| crystal | symmetry | case | theory | bulk modulus [GPa] |
|---|---|---|---|---|
| ordered Hf0.5Zr0.5N | P4/mmm | P4/mmm chemical order, 22% hetero-pairs | PET-OMat-S (machine-learned potential) | 246 |